First-principles data

When the reaction O-H* + Sn(iPr)(NMe2)3 → O-Sn(iPr)(NMe2)2* + HNMe2 (first ligand exchange) on hydroxylated (010) surface of β-Ga₂O₃ with terminal and bridging OH densities of 5.8 and 5.8 nm⁻², respectively (cell cross-section 1.37 nm² parallel to the surface) is calculated with r²SCAN+rVV10, the H-N distance at the transition state (a bond that the reaction forms) is 1.29 Å, the Sn-O distance at the transition state (a bond that the reaction forms) is 2.52 Å, the O-H distance at the transition state (a bond that the reaction breaks) is 1.21 Å, the Sn-N distance at the transition state (a bond that the reaction breaks) is 2.16 Å and the lower bound on the transition state's imaginary frequency is 940 cm-1.